Crystal	Space group	Case	experimental value	Method	Remark	Result
Ba₂Sr₂P₂O(100) surface	I4/mmm, no. 139	4.8 Å film	-	PBEsol	-	electron affinity (EA) 1.58 eV
Y₄CNS₂	P-3m1, no. 164	neutral S_C center, 32-atom cell	-	PBEsol	-	N(E) within ~0.4 eV of E_F 0.293 states/eV per atom
NaGaSi	P63/mmc	(11-20) surface, 4.1 Å film	-	r2SCAN	-	ionization energy 3.31 eV
SrMg₂AuGa	I4mm, no. 107	neutral Mg_Ga center, 25-atom cell	-	HSE06	-	N(E) within ~0.4 eV of E_F 0.462 states/eV per atom
cadmium sulfide(11-20) surface	R3m, no. 160	4.1 Å film	bulk CdS (greenockite, P63mc): band gap = 2.4 eV	N12-SX	-	theoretical E_g^dir 3.353 eV
Sc₂NO	C2/c, no. 15	-	-	r2SCAN+D3(BJ)	-	N(E) within ~0.4 eV of E_F 0.256 states/eV per atom
BaSrPbS₄	P2₁/m, no. 11	-	-	SCAN+rVV10	-	harmonic mean of the directional hole effective masses 0.586 m_0
Ru₄IrNi₂	P3m1, no. 156	Pt_Ru center (site 5 of 8), 4.17% Pt	-	HSE06	-	N(E) within ~0.4 eV of E_F 0.693 states/eV per atom
dititanium carbide	Fd-3m, no. 227	-	-	HISS	-	N(E) within ~0.4 eV of E_F 0.343 states/eV per atom
Nb3Te	Pm-3n	Mn substituting for Nb, 1 in 24	-	PET-OMat-S (machine-learned potential)	-	energy of substitution 0.86 eV
Cd₃ZnSSe₃	Pm, no. 6	neutral V_Se center (site 1 of 3), 32-atom cell, from the pure elements	-	r2SCAN	-	E_form 2.49 eV
TiV₃S₈	Immm, no. 71	-	-	MACE-MPA-0 (machine-learned potential)	-	highest Gamma-point phonon wavenumber of the calculated cell 366.4 1/cm
BaAuIn₂Si(100) surface	I4mm, no. 107	9.2 Å film	-	r2SCAN+SOC	-	N(E) within ~0.2 eV of E_F 0.635 states/eV per atom
SrMgZn2Si2	P-3m1	(11-20) surface, 8.4 Å film	-	PBEsol	doubtful	vacuum work function 3.39 eV
Mg₅Sb	Cmmm, no. 65	-	-	MACE-MPA-0 (machine-learned potential)	-	isotropic shear modulus μ (Hill approximation) 12.26 GPa; modulus of elasticity (Hill average) 33.78 GPa; ν (Hill average) 0.377; polycrystalline longitudinal sound velocity 4.636 km/s; speed of sound (shear waves, polycrystal) 2.058 km/s; Debye temperature from elastic constants 242.3 K
Li2PbGeCl6	R3	Ga substituting for Ge, 1 in 4	-	HSE06	-	theoretical E_LUMO − E_HOMO 1.651 eV; total magnetic moment per cell 1 Bohr magnetons; highest spin moment of any atom 0.436 Bohr magnetons